r2SCAN gives LaPd₂Cu (space group I4/mmm, tetragonal) a net magnetic moment μ of 0.00 μ_B/atom.

the study of a defect (r2SCAN, against HSE06's band edges) gives Cu on Ca's site in Ca3Si2O7 (space group P21/c) an E_f(defect) at EF = (EV + EC)/2 for the most favorable chemical potentials of 0.79 eV.

HSE06 gives Th2Se5 (space group Pbcn) a calculated minimum vertical gap between the valence and conduction bands of 1.39 eV and a calculated band gap with SOC of 1.34 eV.

r2SCAN predicts that the (211) surface plane of L12 NiPd₃ has an electron work function of 4.75 eV.

r2SCAN gives Tm₂GaGe (space group P2₁/m, monoclinic) a volume per atom of 22.0 A^3/atom.

r2SCAN predicts that CaCu5-type SrCu₅ (space group P6/mmm, hexagonal) has a calculated density of 7.16 g/cm3, an energy above the lowest-energy combination of other phases of 0 meV per atom, a cohesion energy of 3.59 eV per atom and a D(EF) of 0.47 per eV per atom.

r2SCAN+U gives LiCo₂P₅O₁₅ (space group Pc, monoclinic) (remark: the magnetic order is undecided) a net magnetic moment μ of 0.00 μ_B/atom.

r2SCAN+rVV10 gives AlSe (space group R3m, rhombohedral) a volume per atom of 25.0 A^3/atom.